The (121) surface of Cs4TlPb2BiF12 [No. 2] was studied in HSE06, as a correction to r2SCAN, where its E_vac − E_VBM (HSE06) equals 5.65 eV and its E_vac − E_C (HSE06) equals 1.71 eV. Within HSE06, as a correction to r2SCAN, the (001) surface of U2ZrO4Cl8 [No. 2] is found to have an E_vac − E_VBM (HSE06) of 8.39 eV and an E_vac − E_C (HSE06) of 5.55 eV. Within HSE06, as a correction to r2SCAN+rVV10, the (001) surface of CrNb4V2SiO20 [No. 81] is found to have an E_vac − E_VBM (HSE06) of 9.91 eV and a depth of the HSE06 conduction band edge below the vacuum level at the most stable surface of 6.70 eV. The (100) surface of SrCu2O2 [No. 141] (against: GaAs) was studied in HSE06, as a correction to r2SCAN+rVV10, where its E_vac − E_VBM (HSE06) equals 4.43 eV and its E_vac − E_C (HSE06) equals 1.29 eV. The (0001) surface of LiMg2(OH)2F3 [P3m1] (against: CdTe) was studied in HSE06, as a correction to r2SCAN+rVV10, where its E_vac − E_VBM (HSE06) equals 5.83 eV and its E_vac − E_C (HSE06) equals -0.08 eV. Within HSE06, as a correction to r2SCAN+rVV10, the (111) surface of LuBiO4 [No. 125] (remark: a learned potential puts a cut that couldn't be used 0.12 J/m² lower) is found to have an E_vac − E_VBM (HSE06) of 8.16 eV and a depth of the HSE06 conduction band edge below the vacuum level at the most stable surface of 6.03 eV. The (100) surface of W2PO8F [No. 5] was studied in HSE06, as a correction to r2SCAN+rVV10, where its E_vac − E_VBM (HSE06) equals 9.41 eV and its depth of the HSE06 conduction band edge below the vacuum level at the most stable surface equals 6.59 eV. The (110) surface of luzonite-type In3GaAs4 [P-43m] was studied in HSE06, as a correction to r2SCAN+rVV10, where its E_vac − E_VBM (HSE06) equals 5.22 eV and its depth of the HSE06 conduction band edge below the vacuum level at the most stable surface equals 4.46 eV. Within HSE06, as a correction to r2SCAN+rVV10, the (110) surface of zinc-blende carborundum is found to have an E_vac − E_VBM (HSE06) of 6.57 eV and an E_vac − E_C (HSE06) of 4.35 eV. In the lab, SiC (3C, F-43m) shows an electron affinity of 3.8 eV. In the lab, SiC (cubic, F-43m) shows an ionisation energy of 7 eV (photoemission threshold). Within HSE06, as a correction to r2SCAN+rVV10, the (001) surface of Cs8Li5Cu3Te8 [No. 115] is found to have an E_vac − E_VBM (HSE06) of 2.11 eV and a depth of the HSE06 conduction band edge below the vacuum level at the most stable surface of 0.01 eV. The (10-1) surface of lithium bichromate [No. 2] was studied in HSE06, as a correction to r2SCAN+rVV10 (remark: about 0.7 eV less on a face of like energy; a learned potential puts a cut that couldn't be used 0.12 J/m² lower), where its E_vac − E_VBM (HSE06) equals 9.39 eV and its depth of the HSE06 conduction band edge below the vacuum level at the most stable surface equals 5.56 eV. Within HSE06, as a correction to r2SCAN+rVV10, the (001) surface of GaClF2 [No. 2] is found to have an E_vac − E_VBM (HSE06) of 8.78 eV and a depth of the HSE06 conduction band edge below the vacuum level at the most stable surface of 4.21 eV. The (0001) surface of Li2TiCl6 [No. 148] was studied in HSE06, with the vacuum from r2SCAN+rVV10, where its E_vac − E_VBM (HSE06) equals 8.71 eV and its depth of the HSE06 conduction band edge below the vacuum level at the most stable surface equals 5.30 eV. Within HSE06, as a correction to r2SCAN, the (001) surface of Ca2HfGeO6 [No. 14] (against: GaAs) (remark: from the mean of two faces 1.8 eV apart; about 1.4 eV more on a face of like energy) is found to have an E_vac − E_VBM (HSE06) of 6.45 eV and an E_vac − E_C (HSE06) of 0.16 eV. Within HSE06, as a correction to r2SCAN+rVV10, the (001) surface of Zn3WO6 [I-42m] is found to have an E_vac − E_VBM (HSE06) of 10.82 eV and a depth of the HSE06 conduction band edge below the vacuum level at the most stable surface of 7.25 eV. The (001) surface of Ba2Sr2Cu2MgScO5TeSeF [Pmma] was studied in HSE06, as a correction to r2SCAN+rVV10, where its E_vac − E_VBM (HSE06) equals 2.23 eV and its depth of the HSE06 conduction band edge below the vacuum level at the most stable surface equals -0.58 eV. The (010) surface of Li3VO4 [Pmn21] was studied in HSE06, as a correction to r2SCAN+rVV10, where its E_vac − E_VBM (HSE06) equals 7.50 eV. Within HSE06, as a correction to r2SCAN+rVV10, the (010) surface of AsPS3 [No. 14] (against: water) is found to have an E_vac − E_VBM (HSE06) of 6.25 eV and an E_vac − E_C (HSE06) of 3.43 eV. The (100) surface of Hg3ZnF4 [No. 14] was studied in HSE06, as a correction to r2SCAN+rVV10, where its E_vac − E_VBM (HSE06) equals 6.67 eV and its E_vac − E_C (HSE06) equals 5.04 eV. Within HSE06, as a correction to r2SCAN+rVV10, the (0001) surface of ScInSe2 [No. 166] is found to have an E_vac − E_VBM (HSE06) of 3.54 eV and a depth of the HSE06 conduction band edge below the vacuum level at the most stable surface of 3.20 eV. The (10-10) surface of 2H-YCuO2 [P63/mmc] (against: GaAs) was studied in HSE06, as a correction to r2SCAN+rVV10, where its E_vac − E_VBM (HSE06) equals 5.72 eV and its E_vac − E_C (HSE06) equals 1.75 eV. The (11-20) surface of LiNbO3-type magnesium metagermanate (against: InP) was studied in HSE06, as a correction to r2SCAN+rVV10, where its E_vac − E_VBM (HSE06) equals 8.96 eV and its E_vac − E_C (HSE06) equals 4.28 eV. Within HSE06, as a correction to r2SCAN+rVV10, the (010) surface of TlIn3O3(OH)5F [Pmn21] is found to have an E_vac − E_VBM (HSE06) of 8.91 eV and a depth of the HSE06 conduction band edge below the vacuum level at the most stable surface of 6.59 eV. The (001) surface of α-V2O5 [Pmmn] was studied in HSE06, with the vacuum from r2SCAN+rVV10, where its E_vac − E_VBM (HSE06) equals 9.64 eV and its E_vac − E_C (HSE06) equals 6.37 eV. When V2O5 (Pmmn) is measured, the electron affinity is 6.46 eV.